Computed values

* SnGeSi2O8 [P1]: MACE-MPA-0 (machine-learned potential) VRH shear modulus G 23.20 GPa, VRH-averaged elastic modulus E 57.53 GPa, highest Gamma-point phonon wavenumber of the calculated cell 1122 cm⁻¹, ΔH<sub>mix</sub> relative to GeSiO<sub>4</sub> (C2) and SnSiO<sub>4</sub> (C2) -7.081 meV/atom